DFT results

r2SCAN predicts that FeCoB2 (I-4m2) has a largest atomic magnetic moment of 1.99 μB, a magnetization of 0.69 T, an abs((N_↑ − N_↓)/(N_↑ + N_↓)) at EF of 39 % and a ferromagnetic stabilization energy relative to the lowest competing magnetic order of 6 meV per magnetic atom. r²SCANh gives rhombohedral CdGa12P12S (R3) (remark: without LO-TO splitting) a maximum zone-center phonon frequency (no LO-TO splitting) of 402 cm-1.